{"formula": "near-interface N_O with added H in a-SiO2/a-InGaZnO4 (model 2)", "case": "1.8 Å into the a-SiO2 from interface 1", "xc": "HISS", "remark": "one site in one model; shallow levels aren't counted; the passivant doesn't stay bonded at the defect; includes a wider rearrangement of the stack; a more oxidized form may be more stable", "most stable defect charge state with the Fermi energy at the amorphous InGaZnO4 valence-band edge [e]": 4}
{"formula": "interstitial O near the interface of amorphous HfO2 on amorphous InGaZnO4", "case": "6.1 Å into the amorphous InGaZnO4 from interface 1, bonded to 1 In + 1 O + 1 Zn at charge 0, bonded to 3 Ga + 1 In at charge -2", "xc": "r2SCAN", "remark": "one site in one model; shallow levels aren't counted", "most stable defect charge state with the Fermi energy at the amorphous InGaZnO4 valence-band edge [e]": 0.00, "most stable charge state when EF lies at the CBM of a-InGaZnO4 [e]": -2}
{"formula": "C_O near the a-Al2O3/a-InGaZnO4 interface", "case": "1.2 Å into the a-InGaZnO4 from interface 1", "xc": "HSE06", "remark": "one site in one model; shallow levels aren't counted; includes a wider rearrangement of the stack; its depth differs with its charge", "most stable defect charge state with the Fermi energy at the amorphous InGaZnO4 valence-band edge [e]": 6, "most stable charge state when EF lies at the CBM of a-InGaZnO4 [e]": 4}